{"formula": "the gas-phase reaction SiCl2(NMe2)2 → SiCl(NMe2)2 + Cl", "xc": "ωB97M-V//PBE0-D3(BJ)", "bond dissociation enthalpy at 298 K [kJ mol⁻¹]": 489.3, "Δ_rG (298 K, 1 bar) [kJ mol⁻¹]": 445, "Δ_rG (500 K, 1 bar) [kJ mol⁻¹]": 414, "Δ_rG (700 K, 1 bar) [kJ mol⁻¹]": 383}
{"formula": "corundum (Al2O3)", "case": "pair made of a N-on-O substitution and a N-on-O substitution, charge +2, spin 1, about C1 symmetry, nucleus: Al with 5 O at 1.84 to 1.97 Å and 1 N at 2.05 Å, 2.05 Å from the atom with the most spin", "xc": "PBEsol on HSE06 geometries", "²⁷Al quadrupolar coupling constant [MHz]": 4.16, "Voronoi spin population of the atom [electrons]": 0.036}
{"formula": "a free-standing (100) film of 16 cation layers cut from tetragonal (P42/nmc) Hf0.5Zr0.5O2", "case": "indexed on a 3.6 × 3.6 × 5.2 Å cell, Hf and Zr in alternate planes, bare", "xc": "r²SCAN+rVV10", "remark": "not checked against measurements", "interlayer separation Δz between cation planes 1 and 2 (plane 1 at the surface, two-face average) [angstrom]": 1.199, "interlayer separation Δz between cation planes 2 and 3 (plane 1 at the surface, two-face average) [angstrom]": 2.386, "interlayer separation Δz between cation planes 3 and 4 (plane 1 at the surface, two-face average) [angstrom]": 1.454, "interlayer separation Δz between cation planes 4 and 5 (plane 1 at the surface, two-face average) [angstrom]": 2.064, "interlayer separation Δz between cation planes 5 and 6 (plane 1 at the surface, two-face average) [angstrom]": 1.629, "interlayer separation Δz between cation planes 6 and 7 (plane 1 at the surface, two-face average) [angstrom]": 1.909}
{"formula": "atomic zinc overlayer on the copper (111) surface", "case": "0.9 nm² cell", "xc": "r²SCAN+rVV10//rev-vdW-DF2", "remark": "not checked against measurements; lies above a mixture of thinner and denser layers in rev-vdW-DF2", "mean adsorption energy per adsorbate at 4.4 per nm² (negative values mean binding) [eV]": -1.74, "mean adsorption energy per adsorbate at 6.7 per nm² (negative values mean binding) [eV]": -1.77, "mean adsorption energy per adsorbate at 8.9 per nm² (negative values mean binding) [eV]": -1.83, "mean adsorption energy per adsorbate at 11.1 per nm² (negative values mean binding) [eV]": -1.85, "mean adsorption energy per adsorbate at 13.3 per nm² (negative values mean binding) [eV]": -1.93, "mean adsorption energy per adsorbate at 15.5 per nm² (negative values mean binding) [eV]": -1.99}
{"formula": "gaseous SiMe3(nBu)", "case": "name: butyltrimethylsilane", "xc": "binary-encounter-Bethe (BEB) theory on Hartree-Fock orbitals with an ωB97M-V threshold", "remark": "not checked against measurements", "total EI cross section (10 eV) [Å²]": 0.0350, "total EI cross section (12 eV) [Å²]": 0.419, "total EI cross section (15 eV) [Å²]": 2.17, "total EI cross section (20 eV) [Å²]": 7.44, "total EI cross section (30 eV) [Å²]": 15.1, "total EI cross section (50 eV) [Å²]": 21.4}
{"formula": "OH-terminated amorphous HfO2 (6.7 OH nm⁻²)", "case": "reaction Hf(NMe2)4 → HfC8H24N4(H)* (in which the surface's O-H bond parts, with what it took from the surface in brackets; Hf(NMe2)4 = tetrakis(dimethylamido)hafnium) at a full inhibitor layer of methanesulfonic acid (bound by MeSO3H + OH* → CH3SO3* + H2O; 4.2 per nm²), 1.19 nm² cell", "xc": "optB88-vdW//r²SCAN+rVV10", "remark": "not checked against measurements; a product has no bond to the surface, and might desorb; one patch of a glass that a learned potential made; other bonds change too", "reaction energy from the separated reactants to the adsorbed products [eV]": -0.89}
{"formula": "tetragonal (P42/nmc) ZrO2 with Si on 6.25% of the cation sites and Sn on 6.25% of the cation sites", "case": "stress-free, one quasi-random Zr28Si2Sn2O64 cell", "xc": "DFT (LDA)", "remark": "not checked against measurements", "shortest axis of the pseudocubic unit cell [angstrom]": 5.011, "b_pc (a_pc ≤ b_pc ≤ c_pc) [angstrom]": 5.022, "largest pseudocubic lattice parameter [angstrom]": 5.145}
{"formula": "the gas-phase reaction Ti(C5Me5)(OiPr)3 → Ti(C5Me5)H(OiPr)2 + Me2CO", "xc": "ωB97M-V//PBE0-D3(BJ)", "remark": "not checked against measurements", "single-step enthalpy barrier at 298 K [kJ mol⁻¹]": 208.1, "single-step Gibbs free energy barrier at 298 K and 1 bar [kJ mol⁻¹]": 213, "single-step Gibbs free energy barrier at 500 K and 1 bar [kJ mol⁻¹]": 213, "single-step Gibbs free energy barrier at 700 K and 1 bar [kJ mol⁻¹]": 213}
{"formula": "(0001) face of beta-Si3N4 bearing 6.0 NH2 and 6.0 NH species per square nanometre", "case": "C atom (in C6H18N3Ti; bonded to 3 H and N; one of 6 alike) of the adsorbed product of the step N-H* + Ti(NMe2)4 → N-Ti(NMe2)3* + HNMe2, coverage 0.67 per nm²", "xc": "r²SCAN on r²SCAN+rVV10 geometries", "remark": "the product may have lower forms", "net Bader charge of the carbon atom in the ground state [e]": 0.39, "q_Bader(C) with the core hole (hole charge included) [e]": -0.76, "Bader electrons gained by the adsorbate upon core-hole creation (overestimates the charge transfer)": 0.12, "spread of initial-state C 1s binding-energy shifts over like sites (maximum minus minimum) [eV]": 0.41}
{"formula": "isolated Li atom dissolved in a-SiOC (9% C, no H)", "case": "charge +1, Fermi level at mid-gap, mean over cells' lowest sites", "xc": "DFT (r2SCAN)", "remark": "not checked against measurements; the glass is a bond-switching model", "insertion energy relative to bulk Li [eV]": -1.69, "solution energy relative to a free Li atom [eV]": -3.27}
{"formula": "low-density amorphous structure of InGaZnO4 at 5.24 grams per cubic centimetre", "case": "In atom (bonded to 5 O at 2.05 to 2.24 Å), defect-free, quenched sample 8", "xc": "HSE06 on r²SCAN geometries", "remark": "such values missed their lab check, which had only other elements; a learned potential made the glass", "¹¹⁵In quadrupolar coupling constant C_Q [MHz]": 150}
{"formula": "a-InGaZnO (In:Ga:Zn = 1:1:2)", "case": "O atom (bonded to 1 In, 1 Ga and 1 Zn at 1.82 to 2.03 Å), defect-free, quenched sample 2", "xc": "HSE06 on r²SCAN geometries", "remark": "such values missed their lab check; a learned potential made the glass", "nuclear quadrupole coupling constant C_Q of ¹⁷O [MHz]": 4.89}
{"formula": "two-atom system of uncharged B and Zn in free space", "case": "lowest electronic state found", "xc": "scalar-relativistic r²SCAN", "gap from the lowest to the next electron configuration found with the atoms 2 Å apart [eV]": 0.87}
{"formula": "CoSi2", "sg": "Fm-3m", "case": "free-standing (100) slab, 0.44 nm thick,, 3 atomic layers, both faces Si-terminated", "xc": "DFT (r2SCAN)", "remark": "not checked against measurements", "energy per atom relative to the bulk crystal at 0 K (excess atoms referenced to diamond-structure Si) [eV/atom]": 0.717, "surface energy per nominal area at 0 K (excess atoms referenced to diamond-cubic Si) [J m⁻²]": 2.03}
{"formula": "AlN(10-10) surface terminated by one NH2 per top-layer Al and one H per top-layer N", "case": "reaction N-AlCl2* + NH3 → N-AlCl(NH2)* + HCl (co-reactant's ligand exchange; following N-H* + AlCl3 → N-AlCl2* + HCl; the grafted Al is bonded to one N and two NH2 of the surface), 0.93 nm² cell", "xc": "rev-vdW-DF2//r²SCAN+rVV10", "remark": "r2SCAN+rVV10 missed its lab check on barriers; a higher saddle may lie on the way", "transition-state energy relative to the adsorbed state [eV]": 0.81, "transition-state energy relative to the separated reactants [eV]": 0.36, "reverse barrier from an intermediate [eV]": 0.69, "energetic span δE, max(E_j − E_i) with state j after state i, desorption included [eV]": 1.46}
{"formula": "Li2In", "sg": "Cmcm", "case": "r2SCAN structure, axes c < a < b", "xc": "DFT (PBEsol)", "Sharvin conductance per unit area through the (111) plane [×10¹⁵ S/m²]": 0.507}
{"formula": "(2×1) Si(100) with one fluorine atom chemisorbed on each atom of the surface dimers", "case": "etch step F2(g) → F (on a further Si and a further Si) + F (on a further Si), with the surface's Si-Si parted (the first reaction of F2 near the C-Si back bond of (*Si)CF3; once the site has reacted with 2 F2; C in place of the reacting Si atom), 1.18 nm² cell", "xc": "r²SCAN+rVV10", "ZPE correction to the reactant adsorption energy [eV]": 0.02, "ZPE correction to the reaction energy (separated reactants → product) [eV]": 0.06}
{"formula": "an isolated pair of neutral Cu and Ge atoms", "case": "lowest electronic state found, relative to the separate atoms", "xc": "scalar-relativistic CCSD(T)", "remark": "not checked against measurements", "pair potential V(r) at r = 1.5 Å [eV]": 7.070, "pair potential V(r) at r = 1.6 Å [eV]": 3.457, "pair potential V(r) at r = 1.8 Å [eV]": -0.310, "pair potential V(r) at r = 2 Å [eV]": -1.715}
{"formula": "4H-SiC", "case": "W interstitial defect, in its lowest form at each charge", "xc": "DFT (r2SCAN)", "remark": "not checked against measurements", "lowest principal elastic dipole moment at charge 0 (positive sign: defect expands the lattice) [eV]": 6.7, "intermediate eigenvalue of the elastic dipole tensor in charge state 0 (positive for lattice expansion) [eV]": 29.3, "maximum eigenvalue of the elastic dipole tensor P_ij for q = 0 (positive = expansive) [eV]": 29.3}
{"formula": "the gas-phase dissociative ionization e⁻ + AsH2I → AsH2⁺ + I + 2 e⁻", "xc": "CCSD(T)//ωB97X-D3(BJ)", "remark": "not checked against measurements", "thermochemical threshold at 0 K [eV]": 11.32}
{"formula": "a-InGaZnO (In:Ga:Zn = 3:1:2)", "case": "O atom (bonded to 1 In and 2 Ga; 3.69 Å from the defect) at an O vacancy holding two H (charge +2; as one H on metal and a hydroxyl; the missing O was bonded to 1 In, 1 Ga and 2 Zn; nearest metals Zn at 1.7 Å, Ga at 2.0 Å, Zn at 2.1 Å, In at 3.0 Å and Ga at 3.4 Å)", "xc": "DFT (r2SCAN)", "remark": "such values missed their lab check; a learned potential made the glass; includes a lasting rearrangement of the glass", "nuclear quadrupole coupling constant C_Q of ¹⁷O [MHz]": 5.14, "quadrupolar asymmetry": 0.25}
{"formula": "a-Si4O5N2", "case": "one Xe atom", "xc": "transition-state theory on PBE0-D3(BJ) on r²SCAN+rVV10 geometries", "remark": "not checked against measurements; a learned potential made the glass; uncertain by an order of magnitude or more; a real film may be far more permeable", "base-10 logarithm of the dilute-gas permeability P in mol/(m s Pa) at 25 °C, median across 5 cells": -89.8, "base-10 logarithm of the dilute-gas permeability P in mol/(m s Pa) at 200 °C, median across 5 cells": -61.9, "base-10 logarithm of the dilute-gas permeability P in mol/(m s Pa) at 400 °C, median across 5 cells": -47.8, "base-10 logarithm of the dilute-gas permeability P in mol/(m s Pa) at 900 °C, median across 5 cells": -33.5}
{"formula": "bixbyite In2O3", "case": "Bi-on-In substitution, charge 0, on the In site with 6 O at 2.13 to 2.23 Å", "xc": "DFT (r2SCAN)", "remark": "such values missed their lab check", "O 1s ΔBE (initial state, defective minus perfect crystal, 4-atom average at 2.3 Å from the defect center) [eV]": 0.07, "O 1s ΔBE (initial state, defective minus perfect crystal, 2-atom average at 2.4 Å from the defect center) [eV]": 0.02, "O 1s ΔBE (initial state, defective minus perfect crystal, 2-atom average at 3.9 Å from the defect center) [eV]": 0.00, "initial-state O 1s core-level binding energy shift relative to the pristine crystal for an atom 4.8 Å from the defect center [eV]": -0.04}
{"formula": "Cl substituting for W at the (114)[1-10] symmetric tilt grain boundary in C11b WSi2", "case": "substituting on the most compressed W site, one solute atom per 0.82 nm²", "xc": "DFT (r2SCAN)", "remark": "not checked against measurements; the solute relaxes over 1 Å off that site", "segregation energy relative to a substitutional site in bulk WSi2 (negative = favorable segregation) [eV]": -0.60}